Simulation summary

Crystal  Case  Theory  Remark  Combined infrared band strength of their stretches prior to the step, for polarisation normal to the surface [km/mol]
hydroxylated monoclinic HfO2(-111) with terminal and bridging OH densities of 2.3 and 2.3 nm⁻² respectively  those unreacted O-H bonds that were held in place (3 per cell) around the step O-H* + HfCl4 → O-HfCl3* + HCl, simulation cell of 1.3 nm²  finite-field PBEsol  not checked against measurements; each bond is taken as a local mode  62